DFT results

Crystal & Symmetry & Functional & Remark & Result \\
\hline
CoNiAl$_{6}$ & P$\bar{6}$m2, no. 187 & EAM (force field) & without LO-TO splitting & highest Γ-point phonon frequency 272 cm^-1 \\
La2GaTe & R-3m & N12 & - & electronic density of states near the Fermi level (within about 0.2 eV) 0.634 states/eV per atom; Fermi-surface average of v$_{F}$ 3.465 10⁵ m/s; energy per atom referenced to the Cmcm structure 112.6 meV per atom \\